Computed values

Ga5NAs4 in Imm2, (100) surface plane, 3.8 Å slab by r²SCAN -> ionization potential 5.78 eV
ordered Cd0.2Hg0.6Zn0.2Te in R3m by r²SCAN -> lattice constant a 4.581 Å, lattice constant c 56.20 Å
BaCa2Mg2Sn2 in R-3m by MACE-MPA-0 (machine-learned potential) -> energy of formation -0.45 eV per atom
LaZrNi4Ga2 in P-6m2 by WC -> density of states within about 0.4 eV of the Fermi level 0.712 states/eV per atom
MgCd2SSe2 in Imm2, (100) surface plane, 12.6 Å slab by HSE -> mean distance to the nearest neighbour 2.505 Å, distance between the film's outermost nuclei 11.06 Å, shortest distance between two atoms 2.406 Å
TiPd, (100) thin film, ≈11-Å-thick layer by LDA -> density of states within about 0.2 eV of the Fermi level 1.411 states/eV per atom
In3Ga4Sb7 in P1, Va_{In}^{0} center (site 2 of 3), 28-atom supercell, referenced to the pure elements by SevenNet-l3i5 (machine-learned potential) -> defect formation energy 1.05 eV
Rb2LiGaF6 in R-3m, Al_{Ga} center (site 2 of 2), substituted fraction x = 1/4 by HSE -> calculated widest gap near the Fermi level 8.708 eV, calculated gap between filled and empty levels 8.708 eV
ordered RhIn0.2Al0.8 in P4/mmm, (110) surface plane, 8.4 Å slab by HSE (remark: doubtful: it includes the strain energy of another functional's geometry) -> surface energy 1.99 J/m²
Nb2CuCS2 in P3m1, Cu_{Nb}^{0} center (3-fold site), 24-atom supercell, referenced to the pure elements by TM (remark: doubtful: it includes the strain energy of another functional's geometry) -> defect formation energy 3.62 eV
hafnium digermanide (HfGe2) in Cmcm, (110) surface plane, 3.7 Å slab by HSE -> density of states within about 0.2 eV of the Fermi level 0.351 states/eV per atom
Zr4ZnGa in I422, Zr_{i}^{0} center, 24-atom supercell, referenced to the pure elements by HSE (remark: doubtful: it includes the strain energy of another functional's geometry) -> defect formation energy 3.94 eV